Computed values

1. NbS (P3m1), Y substituting for Nb, 1 in 18: DFT-PBEsol mean density of states in a window of roughly ±0.4 eV centred on E_F 0.575 states/eV per atom
2. V2ReMoS8 (Pmm2), neutral oxygen interstitial, 24-atom simulation cell: DFT (LDA) mean density of states in a window of roughly ±0.4 eV centred on E_F 0.342 states/eV per atom
3. Hf3Ti2W3C4 (P3m1): SG4 mean density of states in a window of roughly ±0.4 eV centred on E_F 0.779 states/eV per atom
4. Y2Cu3Si (Pmm2), aluminum on the silicon site, sublattice concentration 1/4: DFT-HSE06 mean density of states in a window of roughly ±0.4 eV centred on E_F 0.439 states/eV per atom